Calculated properties

At the DFT-PBEsol level, orthorhombic Cd4ZnSe2Te3 (Imm2, orthorhombic) shows a softest optical mode frequency at q = 0 (negative if unstable) of 29.55 cm-1.